DFT results

crystal & symmetry & case & method & DOS near E$_{F}$ (about ±0.2 eV) [states/eV per atom] & average Fermi velocity [10⁵ m/s] & ΔE vs. the undeformed cell [meV per atom] & axial stress under uniaxial loading (tensile positive) [GPa] \\
\hline
Zr$_{2}$CN & #123 & under uniaxial strain of +3% in the [001] direction, other dimensions fixed & LDA & 0.256 & 7.909 & 17.25 & 14.52 \\